Computed values

* CsF in F-43m: PBE crystal density 3.43 g cm⁻³, decomposition energy (negative if stable) 45 meV/atom, cohesive energy Ec 3.53 eV per atom; vs measured: CsF (Fm-3m): density = 4.64 g/cm³ (single crystal), cohesive energy = 3.56 eV per atom
* Bi2Nb3Te5 in I-43m: r²SCAN+rVV10 (remark: the crystal is unstable) energy required to release Te as the elemental solid 0.27 eV per Te atom
* SrPdTl₂ in Cmcm: r2SCAN shear modulus G 13 GPa, elastic modulus (E) 36 GPa
* Sr2NiTeO6 in P21/c: r2SCAN largest site-resolved magnetic moment 1.65 μ_B, volume magnetization μ0M 0.00 T, energetic preference for ferromagnetism over the lowest-lying alternative ordering -29 meV per magnetic atom
* Ag₃SbS₃ in R3: r2SCAN net magnetic moment μ 0.00 μB per atom
* Li3BiSe3 in P63: PBE incompressibility 15 GPa
* KInS2 in I-42d: HSEsol net magnetic moment μ 0.00 μB per atom
* Ti₂MoIn in Fm3̄m: r2SCAN incompressibility 151 GPa